Simulation summary

Mg2ZrAlB8 [P6/mmm] was studied in r2SCAN meta-GGA, where its bulk modulus equals 180 GPa.

Within r2SCAN meta-GGA, Te8S [C2] is found to have a bulk modulus of 15 GPa.

YSc4O [Cmcm] was studied in r2SCAN+rVV10, where its bulk modulus equals 69 GPa.

TiPtPb [F-43m] was studied in r2SCAN meta-GGA, where its bulk modulus equals 135 GPa.

Within r2SCAN+U, Cs3NiO3 [P2_1/c] is found to have a bulk modulus of 30 GPa.

ordered Ge0.25Si0.75 [I-42d] was studied in r2SCAN meta-GGA, where its bulk modulus equals 91 GPa.

Within r2SCAN meta-GGA, Ba3Tm2Lu2O9 [R3] is found to have a bulk modulus of 121 GPa.

Within r2SCAN meta-GGA, ordered Ga0.5Al0.5P [P3m1] is found to have a bulk modulus of 89 GPa.

Ca2LaTi3N6 [Pmmn] was studied in r2SCAN meta-GGA, where its bulk modulus equals 147 GPa.

Within r2SCAN meta-GGA, LiMgV4N6 [P6_322] is found to have a bulk modulus of 266 GPa.

Within r2SCAN meta-GGA, CaLu2O4 [Fd-3m] is found to have a bulk modulus of 130 GPa.

Within r2SCAN+rVV10, Hg2CdZnSeS3 [P21] is found to have a bulk modulus of 61 GPa.